First-principles data

Q: What does HSE06 give for a C atom (bonded to 1 N at 1.57 Å and 3 Si at 1.90 to 1.94 Å; bonded to the added N; 1.4 Å into the 4H-SiC from the interface at the Si face (0001) of 4H-SiC) at a Si dangling bond (backed by three C) with N in place of the Si (charge 0; 1.1 Å into the 4H-SiC from the interface at the Si face (0001) of 4H-SiC) in a stack of SiO₂/4H-SiC stack with (0001) and (000-1) interfaces (remark: one small model of the interface)?
A: The intrinsic-atomic-orbital (IAO) charge of C (ground state) is -0.67 e.